First-principles data

| Crystal | Space group | System | Theory | Remark | Result |
|---|---|---|---|---|---|
| 2×1-reconstructed (100) face of silicon with each row consisting of identically oriented NH2–Si–Si–H dimers | - | band of the Si-N stretch of NH bonded to Mo and Si (mixed with the Mo-N stretch of NH bonded to Mo and Si; motion of the slab's own bonds; one mode per cell) at the reacting site after the step N-H* + MoO2Cl2 → N-MoO2Cl* + HCl, simulation cell of 1.2 nm² | PBEsol | the product may have lower forms | harmonic vibrational frequency 579 cm-1 |
| α-quartz SiO2 | - | B_Si-N_O complex, charge +1, C1 symmetry, local vibrational mode: the highest of 3 | PBEsol at r²SCAN's lattice | its lab check passed, but had no case like this | harmonic frequency 1484 cm-1 |
| β-Si3N4(0001) with surface densities of 6.0 nm⁻² for NH2 and 6.0 nm⁻² for NH | - | band of the symmetric N-H stretch of hydrogen-bonded NH2 bonded to Si (one mode per cell) at the reacting site after the step N-H* + MoCl5 → N-MoCl4* + HCl, simulation cell of 1.5 nm² | PBEsol | such values missed their lab check in r2SCAN+rVV10; the product may have lower forms | harmonic vibrational frequency 3314 cm-1 |
| hydroxylated α-Al2O3(0001), with 15.3 bridging OH per nm² | - | band of the Si-O stretch of O bonded to two Al and Si (mixed with the skeletal bend at Si bonded to two C, N and O; one mode per cell) at the reacting site after the step O-H* + SiMe2(NMe2)2 → O-SiMe2(NMe2)* + HNMe2, 1.4 nm² cell | r²SCAN+rVV10 | such values missed their lab check in r2SCAN+rVV10; the product may have lower forms | harmonic vibrational frequency 919 cm-1; harmonic freq. (deuterated, H → D) 906 cm-1 |
| monoclinic HfO2 | P2_1/c | Si_Hf-Si_Hf complex, charge 0, C1 symmetry, local vibrational mode: the highest of 2, mainly a stretch of O-Si | PBEsol at r²SCAN's lattice | its lab check passed, but had no case like this | harmonic frequency 897 cm-1 |
| 4H-SiC | - | B_Si-C_i complex, 4H polytype, charge 0, Cs symmetry, local vibrational mode: the 2nd highest of 5 | r2SCAN | - | harmonic frequency 1044 cm-1; harmonic vibrational frequency with the defect's ¹¹B replaced by ¹⁰B 1070 cm-1 |